Computed values

tetragonal Au1 Co1 Cu2 In2 in P-4m2, No. 115
functional: r²SCAN
computed energy gap: 0.0 eV

monoclinic Mn1 Se5 V1 in P21/m, No. 11, at the lattice parameters of NbMnSe5
functional: HSE06
magnetic moment: 0.6 Bohr magnetons per atom